First-principles data

We ran EAM (force field) on FePtCu2 (100) [I-4m2, #119] (3.7 Å thick film) and found that its surface energy per unit area is 2.20 J m⁻². We ran DFT (PBEsol) on Ta3TiC3Si (010) [Cm, #8] (6.1 Å thick film) and found that its surface energy per unit area is 2.79 J m⁻².